Calculated properties

With r2SCAN+rVV10, we obtain for MoSBr in P1̄ a volume per atom of 21.1 Å^3/atom.
Calculations on NbBr4F in I4/m with r2SCAN+rVV10 yield a volume per atom of 27.9 Å^3/atom.
Calculations on Cd(OH)₂·H₂O in Cm with r2SCAN+D4 yield a volume per atom of 8.8 Å^3/atom.
With r2SCAN+U+rVV10, we obtain for VIBr₂ in P1̄ a volume per atom of 30.2 Å^3/atom.